Computed values

At the r2SCAN level, ErCu4Al [Cmmm] shows a density of 8.39 g cm⁻³, a ΔE vs. competing phases of -9 meV/atom and a N(EF) of 0.45 per eV per atom. At the PBEsol level, MgCoAs [Pnma] shows a volume per atom of 14.3 Å³ per atom. At the RPBE level, YZr3N5 [Cm] (compare: mixture) shows a RPBE equilibrium volume of 14.26 Å³ per atom and an E_form (GGA-RPBE) of -1.417 eV per atom. At the r2SCAN+rVV10 level, LaYNiI [Pnma] shows a density of 6.03 g cm⁻³, a ΔE vs. competing phases of 57 meV/atom, an atomisation energy per atom of 4.51 eV per atom and a N(EF) of 0.73 per eV per atom. At the VASP (HSE06 single points, Freysoldt) level, vacant triply coordinated oxygen site next to one Zr and one Sc atom in HfO2 with Δμ(O) set to −2 eV shows a thermal trap depth of the first electron of 1.74 eV, a first-electron relaxation energy of 1.20 eV and an EB of 0.963 eV. According to rev-vdW-DF2, PdSnF8 [C2/m] has a net magnetic moment μ of 0.00 Bohr magnetons per atom. According to VASP (PBEsol with hybrid band edges), SnS (dopant: Na, doping density: 10^19.7/cm³, growth: 700 °C at anion share 1) has a decimal logarithm of the hole number density per cubic centimetre of 19.97, an acceptor energy level of 0.00140 eV, a log10 of the compensating charge density in cm⁻³ of 15.04, a log10 of the solid solubility limit in atoms/cm³ of 20.55 and a dopant supersaturation of -0.345 eV. According to r2SCAN, SrZnSnS4 [I-4] has a volume per atom of 25.6 Å³ per atom. According to r2SCAN, Lu2O2S [P-3m1] has a bulk modulus B of 137 GPa. According to an optimally tuned hybrid (PBE-based), layered perovskite NaYTiO4 [P-421m] has a tuned fraction of short-range exact exchange of 25.4 % and a spread of the Wannier function used for tuning of 1.25 Å². According to our DFT code (PBEsol), SiO2: α-quartz with 1 O, 1 P and 3 H added, and 1 Si removed, in charge state +1, structure 6d3f1f has an energy change from the start of -1.34 eV. According to PBE, Cs4Au7Sn2 [R-3m] has a density of 8.34 g cm⁻³, a ΔE vs. competing phases of -78 meV/atom, an atomisation energy per atom of 2.72 eV per atom and a N(EF) of 0.28 per eV per atom. At the an optimally tuned hybrid (PBE-based) level, LaPoI [P21/c] shows a tuned fraction of short-range exact exchange of 32.5 % and a spread of the Wannier function used for tuning of 3.82 Å². According to PBEsol, Pt/Co3/Rh1/Ag1 at −2.5% strain has a strain energy E_strain of the magnet/cap stack of 2.02 J m-2. According to r2SCAN, TiAs2 [Pnnm] has a volume per atom of 17.2 Å³ per atom. According to r2SCAN, antifluorite Li2Te [Fm-3m] has a heat of formation of -1.20 eV per atom. In experiments on it, the formation enthalpy is -355.64 kJ/mol (298.15 K).